Calculated properties

r2SCAN predicts that CaYTi$_{2}$O$_{6}$ (calcium yttrium titanium oxide) (Imm2) has a formation energy of -3.48 eV/atom.

HSE06 predicts that Ba$_{9}$Dy$_{4}$Ga$_{2}$O$_{18}$ (barium dysprosium gallium oxide) (P$\bar{3}$) has an average volume per atom of 16.6 Å³ per atom.

r2SCAN predicts that VCo3Si6 (P-4c2) has a formation energy of -0.25 eV/atom.

r2SCAN gives GdMgAu2 (Fm-3m) a calculated electronic band gap of 0.00 eV.

r2SCAN predicts that the Li-Sc-Pt-Sn compound LiScPtSn (F$\bar{4}$3m) has a D$_{calc}$ of 8.92 g/cm^3, a formation energy with respect to competing phases of -82 meV per atom and an E$_{coh}$ of 4.64 eV/atom.

G0W0 from r2SCAN gives Ca$_{2}$P$_{2}$S$_{6}$ (P2$_{1}$/c) an offset of the lowest direct bandgap above the fundamental bandgap in one-shot GW before excitonic corrections of 0.04 eV.

r2SCAN predicts that RbLaTe$_{4}$ (rubidium lanthanum telluride) (P4/nbm) has a D$_{calc}$ of 5.31 g/cm^3, a formation energy with respect to competing phases of -10 meV per atom and an E$_{coh}$ of 3.49 eV/atom.

r2SCAN gives Li4ScSbO6 (C2) a formation energy of -2.42 eV/atom.

r2SCAN gives Lu$_{2}$H$_{2}$TeSe (P3m1) a magnetization M of 0.00 μ_B/atom.

In experiments on As2Se3 (amorphous), the optical gap is 1.76 eV (Tauc plot). HSE06 gives As2Se3 (C2/m) a calculated electronic band gap of 1.05 eV.

r2SCAN predicts that KCu(NO3)2 (R-3) has a formation energy of -0.65 eV/atom.

PBE gives CaBeF$_{4}$ (calcium beryllium fluoride) (I4$_{1}$/a) a D$_{calc}$ of 3.06 g/cm^3, a formation energy with respect to competing phases of 31 meV per atom and an E$_{coh}$ of 5.30 eV/atom.

DD-RSH-CAM gives LiBO$_{2}$ (Cc) a calculated minimum direct energy gap less the fundamental gap with the dielectric-dependent range-separated hybrid DD-RSH-CAM of 0.19 eV.

DD-r2SCANH gives P2O5 (Fdd2) a DD-r²SCANH E$_{g}$(min. direct) − E$_{g}$(fundamental) of 0.00 eV.

r2SCAN+U predicts that LiVTc$_{2}$O$_{6}$ (lithium vanadium technetium oxide) (R3) has a formation energy of -2.03 eV/atom.

r2SCAN+rVV10 predicts that SbSiTe3 (R-3) has an average volume per atom of 32.4 Å³ per atom.